DFT results

- tetragonal CuRh3Sc4 (110) surface (P4/mmm), 6.7 Å thick film: DFT-PBEsol (remark: doubtful) density of states within about 0.2 eV of the Fermi energy 0.600 states/eV per atom
- orthorhombic Sn2Au2CuAg (001) surface (Immm), 13.5 Å thick film: DFT (LDA) (remark: doubtful) density of states within about 0.2 eV of the Fermi energy 0.382 states/eV per atom
- Ti3AuAl2 (Cmmm): DFT-PBEsol density of states within about 0.2 eV of the Fermi energy 1.010 states/eV per atom
- tetragonal Zr3HfCN3 (P4mm): DFT-r2SCAN density of states within about 0.2 eV of the Fermi energy 0.288 states/eV per atom